DFT results

* Si cluster model Si(SiH<sub>3</sub>)<sub>2</sub>(OH)-H undergoing Si-H oxidation by H<sub>2</sub>O<sub>2</sub> in water, 3 additional explicit water molecules, 1 M etchant, stepwise oxidation: LC-ωPBE-D3(BJ)/SMD//B3LYP-D4 (remark: this method missed its lab check) Gibbs free energy barrier at 25 °C (largest rise from the reactants or any preceding minimum) 150.3 kJ mol⁻¹, log10 of the Eyring rate constant per bond (s⁻¹) at 25 °C and 1 M etchant -13.5
* the aqueous cleavage of the Si-O bond of Si(C2H5)(OH)2-OSiH3 (a cluster model of a low-k film or a silane's monolayer) by OH⁻, 3 further explicit waters, etchant at 1 mol/L, associative path: LC-ωPBE-D3(BJ)/SMD//B3LYP-D4 (remark: this method missed its lab check) Gibbs free energy barrier at 25 °C (largest rise from the reactants or any preceding minimum) 72.6 kJ mol⁻¹, log10 of the Eyring rate constant per bond (s⁻¹) at 25 °C and 1 M etchant 0.1
* breaking of the Si-Ge bond in a cluster model of SiGe, SiH<sub>2</sub>(OH)-GeH<sub>3</sub>, on reaction with HF in the aqueous phase, associative attack at 1 molar etchant, with 3 more water molecules included explicitly: DLPNO-CCSD(T)/CBS//B3LYP-D4 plus ωB97M-V/SMD solvation (remark: this method missed its lab check; ωB97M-V's barriers for Ge and SiGe are far above those from measured etch rates) Gibbs free energy barrier at 25 °C (largest rise from the reactants or any preceding minimum) 69.8 kJ mol⁻¹, log10 of the Eyring rate constant per bond (s⁻¹) at 25 °C and 1 M etchant 0.6
* Si–O bond scission in Si(OH)<sub>3</sub>-OSi(OH)<sub>3</sub>, a molecular model of SiO<sub>2</sub>, via acidic hydrolysis with H<sub>3</sub>O⁺ in water, associative attack at 1 molar etchant, with 2 more water molecules included explicitly: r2SCAN-D4/SMD//B3LYP-D4 (remark: this method missed its lab check; probably too high, as the hydronium must stay beside the bond) Gibbs free energy barrier at 25 °C (largest rise from the reactants or any preceding minimum) 82.2 kJ mol⁻¹, log10 of the Eyring rate constant per bond (s⁻¹) at 25 °C and 1 M etchant -1.6
* aqueous cleavage of the Si-N bond of Si(OSi(OH)3)(OH)2-NHSiH3 (a cluster model of nitride with silica on it) by HF, associative attack at 1 molar etchant, with 3 more water molecules included explicitly: ωB97M-V/C-PCM//B3LYP-D4 (remark: this method missed its lab check; ωB97M-V's Si-N barriers are far below those from measured etch rates) Gibbs free energy barrier at 25 °C (largest rise from the reactants or any preceding minimum) 36.8 kJ mol⁻¹, log10 of the Eyring rate constant per bond (s⁻¹) at 25 °C and 1 M etchant 6.3
* aqueous cleavage of the Ge-O bond of Ge(GeH3)3-OH (a cluster model of germanium) by H2O2 (keeping its O-O bond), associative attack at 1 molar etchant, with 3 more water molecules included explicitly: ωB97M-V/C-PCM//B3LYP-D4 (remark: this method missed its lab check) Gibbs free energy barrier at 25 °C (largest rise from the reactants or any preceding minimum) 113.5 kJ mol⁻¹, log10 of the Eyring rate constant per bond (s⁻¹) at 25 °C and 1 M etchant -7.1
* aqueous Si–N cleavage of the Si(NHSiH<sub>3</sub>)<sub>2</sub>F-NHSiH<sub>3</sub> cluster model of SiN_x with water as the reactant and HF as the promoter, plus 3 explicit H2O, etchant conc. 1 M, proceeding associatively on a path other than the lowest found: LC-ωPBE-D3(BJ)/SMD//B3LYP-D4 (remark: this method missed its lab check; ωB97M-V's Si-N barriers are far below those from measured etch rates) Gibbs free energy barrier at 25 °C (largest rise from the reactants or any preceding minimum) 61.6 kJ mol⁻¹
* NH<sub>4</sub>⁺-assisted cleavage by F⁻ of the Ge–Si bond in a Ge(SiH<sub>3</sub>)(OH)<sub>2</sub>-SiH<sub>3</sub> cluster representing SiGe in water, extra explicit H2O: 3, etchant: 1 mol/L, preassociated, mechanism: associative: LC-ωPBE-D3(BJ)/SMD//B3LYP-D4 (remark: this method missed its lab check; ωB97M-V's barriers for Ge and SiGe are far above those from measured etch rates) Gibbs free energy barrier at 25 °C (largest rise from the reactants or any preceding minimum) 145.9 kJ mol⁻¹, log10 of the per-bond transition state theory rate in s⁻¹ at 25 °C with 1 M preformed etchant complex -12.8
* Si–O bond scission by aqueous HF in the presence of H<sub>3</sub>O⁺ for the SiH<sub>2</sub>(OH)–OSiH<sub>3</sub> cluster model of hydrogen silsesquioxane (HSQ), extra explicit H2O: 3, etchant: 1 mol/L, preassociated, mechanism: associative: LC-ωPBE-D3(BJ)/SMD//B3LYP-D4 (remark: this method missed its lab check) Gibbs free energy barrier at 25 °C (largest rise from the reactants or any preceding minimum) 60.7 kJ mol⁻¹, log10 of the per-bond transition state theory rate in s⁻¹ at 25 °C with 1 M preformed etchant complex 2.2
* H<sub>2</sub>PO<sub>4</sub>⁻-promoted Si–O bond hydrolysis of the SiO<sub>2</sub> cluster model SiF<sub>3</sub>-OSi(OH)<sub>3</sub> in water, plus 3 explicit H2O, etchant conc. 1 M, proceeding associatively on a path other than the lowest found: LC-ωPBE-D3(BJ)/SMD//B3LYP-D4 (remark: this method missed its lab check; the vibrations don't confirm a saddle) Gibbs free energy barrier at 25 °C (largest rise from the reactants or any preceding minimum) 49.5 kJ mol⁻¹
* breaking of the In-O bond in a cluster model of In<sub>2</sub>O<sub>3</sub>, In(OH)<sub>2</sub>(H<sub>2</sub>O)-OIn(OH)<sub>2</sub>(H<sub>2</sub>O), on reaction with HCl in the aqueous phase, 3 extra explicit H2O, [preassociated etchant] = 1 M, via initial coordination of the entering group to the metal: r2SCAN-D4/SMD//B3LYP-D4 (remark: this method missed its lab check; the metal has fewer neighbors than in many solids, so may react far more easily than its film; the metal may hold too few waters; ωB97M-V's barriers on metals are below measured ones; forms with a further bridge, which can be much lower, were left out) Gibbs free energy barrier at 25 °C (largest rise from the reactants or any preceding minimum) 31.0 kJ mol⁻¹, log10 of the per-bond transition state theory rate in s⁻¹ at 25 °C with 1 M preformed etchant complex 7.4
* aqueous cleavage of the Ge-Si bond of GeH2-Si on an edge of a ten-atom cage cut from silicon and capped with H, as on a (100) face, with Si elsewhere (a cluster model of SiGe) by HF, 1 M etchant, +3 explicit H2O, direct reaction, no adduct formed: ωB97M-V/C-PCM//B3LYP-D4 (remark: this method missed its lab check; ωB97M-V's barriers for Ge and SiGe are far above those from measured etch rates) Gibbs free energy barrier at 25 °C (largest rise from the reactants or any preceding minimum) 189.1 kJ mol⁻¹, log10 of the Eyring rate constant per bond (s⁻¹) at 25 °C and 1 M etchant -20.3
* Ti-N scission by H<sub>3</sub>PO<sub>4</sub> at an oxidized Ti nitride surface (aqueous, cluster model Ti(OH)<sub>3</sub>-NH<sub>2</sub>), microsolvated by 3 extra waters, 1 mol/L etchant, metal binds the entering ligand first: r2SCAN-D4/SMD//B3LYP-D4 (remark: this method missed its lab check; the metal has fewer neighbors than in many solids, so may react far more easily than its film; the metal may hold too few waters; ωB97M-V's barriers on metals are below measured ones) Gibbs free energy barrier at 25 °C (largest rise from the reactants or any preceding minimum) 38.3 kJ mol⁻¹, log10 of the Eyring rate constant per bond (s⁻¹) at 25 °C and 1 M etchant 6.1
* the aqueous cleavage of the Si-O bond of Si(OH)F2-OSiH3 (a cluster model of SiO2) by H3PO4, 3 further explicit waters, etchant at 1 mol/L, associative path: ωB97M-V/SMD//B3LYP-D4 (remark: this method missed its lab check) Gibbs free energy barrier at 25 °C (largest rise from the reactants or any preceding minimum) 48.3 kJ mol⁻¹, log10 of the Eyring rate constant per bond (s⁻¹) at 25 °C and 1 M etchant 4.3, log_10 of the second-order transition-state theory rate constant per bond in M⁻¹ s⁻¹ (25 °C, dilute limit) 4.3
* aqueous cleavage of the Ge-H bond of GeH(GeH3)2-H (a cluster model of germanium) by water (helped by HF), 1 M etchant, +3 explicit H2O, direct reaction, no adduct formed: r2SCAN-D4/SMD//B3LYP-D4 (remark: this method missed its lab check; ωB97M-V's barriers for Ge and SiGe are far above those from measured etch rates) Gibbs free energy barrier at 25 °C (largest rise from the reactants or any preceding minimum) 142.3 kJ mol⁻¹, log10 of the Eyring rate constant per bond (s⁻¹) at 25 °C and 1 M etchant -12.1
* aqueous cleavage of the Sn-O bond of Sn(CH3)(OH)2-OSn(OH)2CH3 (a cluster model of a tin-oxo resist) by Cl⁻, microsolvated by 3 extra waters, 1 mol/L etchant, metal binds the entering ligand first: PBE0-D3(BJ)/SMD//B3LYP-D4 (remark: this method missed its lab check; the metal has fewer neighbors than in many solids, so may react far more easily than its film; the metal may hold too few waters; ωB97M-V's barriers on metals are below measured ones; forms with a further bridge, which can be much lower, were left out) Gibbs free energy barrier at 25 °C (largest rise from the reactants or any preceding minimum) 26.4 kJ mol⁻¹, log10 of the Eyring rate constant per bond (s⁻¹) at 25 °C and 1 M etchant 8.2
* the aqueous cleavage of the Si-Si bond of SiH(GeH3)2-SiH3 (a cluster model of SiGe) by HF2⁻, 3 further explicit waters, etchant at 1 mol/L, a second alternative to the lowest path found, associative path: ωB97M-V/SMD//B3LYP-D4 (remark: this method missed its lab check) Gibbs free energy barrier at 25 °C (largest rise from the reactants or any preceding minimum) 121.1 kJ mol⁻¹
* OH⁻-induced Al–O cleavage of the anionic aluminum silicate cluster model [Al(OH)<sub>3</sub>-OSi(OH)<sub>3</sub>]⁻ in water, 3 more waters included explicitly, 1 mol dm⁻³ etchant, proceeds by hydrolysis: PBE0-D3(BJ)/SMD//B3LYP-D4 (remark: this method missed its lab check; continuum solvation is poor at so high a charge; the metal has fewer neighbors than in many solids, so may react far more easily than its film; the metal may hold too few waters; ωB97M-V's barriers on metals are below measured ones; forms with a further bridge, which can be much lower, were left out) Gibbs free energy barrier at 25 °C (largest rise from the reactants or any preceding minimum) 45.4 kJ mol⁻¹, log10 of the Eyring rate constant per bond (s⁻¹) at 25 °C and 1 M etchant 4.8
* aqueous cleavage of the Si-B bond of Si(OH)3-BH3⁻ (a cluster model of boron-doped silicon) by HF, 1 M etchant, +3 explicit H2O, direct reaction, no adduct formed: ωB97M-V/SMD//B3LYP-D4 (remark: this method missed its lab check) Gibbs free energy barrier at 25 °C (largest rise from the reactants or any preceding minimum) 78.3 kJ mol⁻¹, log10 of the Eyring rate constant per bond (s⁻¹) at 25 °C and 1 M etchant -0.9, log_10 of the second-order transition-state theory rate constant per bond in M⁻¹ s⁻¹ (25 °C, dilute limit) -0.9
* the aqueous cleavage of the Ge-Cl bond of Ge(OH)3-Cl by OH⁻, 3 further explicit waters, etchant at 1 mol/L, an alternative to the lowest path found, associative path: ωB97M-V/C-PCM//B3LYP-D4 (remark: this method missed its lab check) Gibbs free energy barrier at 25 °C (largest rise from the reactants or any preceding minimum) 32.7 kJ mol⁻¹
* silicon nitride wet-etch step in which aqueous H<sub>3</sub>O⁺ breaks the Si-N bond of the model cluster SiF<sub>3</sub>-NH<sub>2</sub> by acid hydrolysis, plus 3 explicit H2O, etchant conc. 1 M, proceeding associatively on a path other than the lowest found: ωB97M-V/SMD//B3LYP-D4 (remark: this method missed its lab check; rough, as a constrained structure stands in for a saddle; a structure keeps a stray imaginary mode; probably too high, as the hydronium must stay beside the bond; ωB97M-V's Si-N barriers are far below those from measured etch rates) Gibbs free energy barrier at 25 °C (largest rise from the reactants or any preceding minimum) 59.8 kJ mol⁻¹
* the aqueous cleavage of the Si-Si bond of SiH2(OH)-SiH2OH (a cluster model of silicon) by HF2⁻, 3 further explicit waters, etchant at 1 mol/L, an alternative to the lowest path found, associative path: PBE0-D3(BJ)/SMD//B3LYP-D4 (remark: this method missed its lab check) Gibbs free energy barrier at 25 °C (largest rise from the reactants or any preceding minimum) 77.8 kJ mol⁻¹
* breaking of the In-N bond in a cluster model of InN, In(OH)<sub>2</sub>(H<sub>2</sub>O)-NH<sub>2</sub>, on reaction with HF in the aqueous phase, microsolvated by 3 extra waters, 1 mol/L etchant, metal binds the entering ligand first: r2SCAN-D4/SMD//B3LYP-D4 (remark: this method missed its lab check; the metal has fewer neighbors than in many solids, so may react far more easily than its film; the metal may hold too few waters; ωB97M-V's barriers on metals are below measured ones) Gibbs free energy barrier at 25 °C (largest rise from the reactants or any preceding minimum) 51.9 kJ mol⁻¹, log10 of the Eyring rate constant per bond (s⁻¹) at 25 °C and 1 M etchant 3.7
* Zr–O bond cleavage in ZrF<sub>3</sub>-OZr(OH)<sub>3</sub> (a cluster model of ZrO<sub>2</sub>) by HF together with H<sub>3</sub>O⁺ in aqueous solution, 3 further explicit waters, etchant at 1 mol/L, its parts already together, a second alternative to the lowest path found, a path on which the metal first binds the new group: ωB97M-V/C-PCM//B3LYP-D4 (remark: this method missed its lab check; the metal has fewer neighbors than in many solids, so may react far more easily than its film; the metal may hold too few waters; ωB97M-V's barriers on metals are below measured ones; forms with a further bridge, which can be much lower, were left out) Gibbs free energy barrier at 25 °C (largest rise from the reactants or any preceding minimum) 69.4 kJ mol⁻¹
* the aqueous cleavage of the Si-C bond of SiF-CH2 at a corner of the cage Si4(CH2)6, whose other corners bear H (a cluster model of SiC) by acid hydrolysis with H3O⁺, 3 further explicit waters, etchant at 1 mol/L, direct path with no adduct: ωB97M-V/SMD//B3LYP-D4 (remark: this method missed its lab check; probably too high, as the hydronium must stay beside the bond) Gibbs free energy barrier at 25 °C (largest rise from the reactants or any preceding minimum) 179.0 kJ mol⁻¹, log10 of the Eyring rate constant per bond (s⁻¹) at 25 °C and 1 M etchant -18.6, log_10 of the second-order transition-state theory rate constant per bond in M⁻¹ s⁻¹ (25 °C, dilute limit) -18.6
* hydrolysis of the Si–H bond of the silicon cluster model SiH(SiH<sub>3</sub>)<sub>2</sub>-H in water, competing direct path, no adduct formed, not the lowest path found, 3 extra explicit waters, pure water: ωB97M-V/SMD//B3LYP-D4 (remark: this method missed its lab check) Gibbs free energy barrier at 25 °C (largest rise from the reactants or any preceding minimum) 128.9 kJ mol⁻¹
* the aqueous cleavage of the Si-Si bond of Si(OH)3-SiH3 (a cluster model of silicon) by HF2⁻, no further explicit waters, etchant at 1 mol/L, associative path: ωB97M-V/SMD//B3LYP-D4 (remark: this method missed its lab check; B3LYP-D4 and ωB97M-V disagree, so the saddle may be misplaced; with so few waters the separated reactants lie too high, so the etchant seems too reactive) Gibbs free energy barrier at 25 °C (largest rise from the reactants or any preceding minimum) 40.8 kJ mol⁻¹, log10 of the Eyring rate constant per bond (s⁻¹) at 25 °C and 1 M etchant 5.6, log_10 of the second-order transition-state theory rate constant per bond in M⁻¹ s⁻¹ (25 °C, dilute limit) 6.7
* the aqueous cleavage of the Si-Si bond of SiH2(OH)-Si(OH)3 (a cluster model of silicon) by HF, 3 further explicit waters, etchant at 1 mol/L, associative path: LC-ωPBE-D3(BJ)/SMD//B3LYP-D4 (remark: this method missed its lab check) largest free energy barrier at 25 °C measured from the reactants or any preceding on- or off-pathway minimum 107.5 kJ mol⁻¹, log10 of the Eyring rate constant per bond (s⁻¹) at 25 °C and 1 M etchant -6.0
* hydrolytic cleavage of the silicon–oxygen bond of the SiO<sub>2</sub> model compound Si(OH)F<sub>2</sub>-OSiH<sub>3</sub> facilitated by aqueous HF, associative attack at 1 molar etchant, with 3 more water molecules included explicitly: LC-ωPBE-D3(BJ)/SMD//B3LYP-D4 (remark: this method missed its lab check) Gibbs free energy barrier at 25 °C (largest rise from the reactants or any preceding minimum) 55.0 kJ mol⁻¹, log10 of the Eyring rate constant per bond (s⁻¹) at 25 °C and 1 M etchant 3.2
* wet-etch step in which aqueous H<sub>2</sub>F<sub>3</sub>⁻ breaks the Si-O bond of the SiO<sub>2</sub> cluster model Si(OH)<sub>2</sub>F-OSi(OH)<sub>3</sub>, associative attack at 1 molar etchant, with 3 more water molecules included explicitly: PBE0-D3(BJ)/SMD//B3LYP-D4 (remark: this method missed its lab check) Gibbs free energy barrier at 25 °C (largest rise from the reactants or any preceding minimum) 34.1 kJ mol⁻¹, log10 of the Eyring rate constant per bond (s⁻¹) at 25 °C and 1 M etchant 6.8
* Si–Si bond oxidation in Si(SiH<sub>3</sub>)<sub>2</sub>(OH)-SiH<sub>3</sub> (Si cluster model) by aqueous HO<sub>2</sub>⁻, 4 additional explicit water molecules, 1 M etchant, stepwise oxidation: LC-ωPBE-D3(BJ)/SMD//B3LYP-D4 (remark: this method missed its lab check) Gibbs free energy barrier at 25 °C (largest rise from the reactants or any preceding minimum) 60.4 kJ mol⁻¹, log10 of the Eyring rate constant per bond (s⁻¹) at 25 °C and 1 M etchant 2.2
* the aqueous cleavage of the Si-H bond of Si(OSiH3)(SiH3)2-H (a cluster model of silicon's native oxide) by F⁻, 3 further explicit waters, etchant at 1 mol/L, associative path: LC-ωPBE-D3(BJ)/SMD//B3LYP-D4 (remark: this method missed its lab check) Gibbs free energy barrier at 25 °C (largest rise from the reactants or any preceding minimum) 93.5 kJ mol⁻¹, log10 of the Eyring rate constant per bond (s⁻¹) at 25 °C and 1 M etchant -3.6